Formula & Symmetry & Method & Result \\
\hline
MgZnGa & Amm2, no. 38 & r2SCAN & formation energy -0.1 eV/atom \\
Zr3Ru4Al & R-3m, no. 166 & r2SCAN & bulk modulus 200 GPa \\
Li5BiS4 & Immm, no. 71 & r²SCAN + spin-orbit coupling & valence spin splitting 0.00 meV; valence spin splitting coefficient α 0.00 eV Å; conduction spin splitting 0.00 meV; conduction spin splitting coefficient α 0.00 eV Å \\
C13H14N4O3S & P-1, no. 2 & r²SCAN+rVV10 shifted to the HSE06 gap & refractive index at long wavelengths 1.76; electronic permittivity 3.09; refractive index at 589 nm 1.80; birefringence at long wavelengths 0.349; birefringence at 589 nm 0.392; Abbe number 23 \\
Ag8BiSe6 & R-3, no. 148 & r2SCAN & calculated band gap with spin-orbit coupling 0.00 eV \\
LaPdGe2 & Cmcm, no. 63 & r2SCAN & elastic constant (C11) 137 GPa; elastic constant (C12) 77.8 GPa; elastic constant (C13) 56.0 GPa; elastic constant (C22) 158 GPa; elastic constant (C23) 81.0 GPa; elastic constant (C33) 155 GPa \\
Ti8GeBi2 & C2/m, no. 12 & r2SCAN & field gradient Vzz (Ge) -4.88 ×10²¹ V/m²; field gradient's asymmetry (Ge) 0.99; quadrupole coupling size (Ge) 23.1 MHz; highest NQR line (Ge) 3.53 MHz; field gradient Vzz (Bi) -8.20 ×10²¹ V/m²; field gradient's asymmetry (Bi) 0.94 \\
TaPt3 & Pmmn, no. 59 & r2SCAN & resistivity times mean free path along worst axis 29.5 ×10⁻¹⁶ Ω m² \\